First-principles data

| formula | space group | method | G [GPa] | Young's modulus of elasticity [GPa] |
|---|---|---|---|---|
| Hf3TiN4 | R-3m, #166 | DFT-r2SCAN | 175 | 434 |